{"formula": "MgO(100) (initially clean) + 8.5 HBr(ads) per nm²", "case": "removal of one surface atom as MgBr2(g), 1.41 nm² cell", "xc": "RPBE//r2SCAN+rVV10", "remark": "not checked against measurements; a rebuilt layer, which a real surface needn't reach; an upper bound", "removal energy (at the easiest site found, with any ligands taken from the surface) [eV]": 2.60}